Computed values

PBE+D3(BJ) run on 3R-tungsten disulphide in R3m, at 1.5 GPa finished: unit cell dimension a = 3.146 Å, c-axis length = 17.76 Å, volumetric mass density = 8.115 g/cc, nearest-neighbor distance averaged over all atoms = 2.403 Å, shortest bond length from S to its first coordination sphere = 2.402 Å, d_max from S to its first coordination shell = 2.403 Å; vs experimental value: WS2 (3R, R3m) at ambient pressure: a = 3.158, c = 18.49 Å, density = 7.73 g/cm³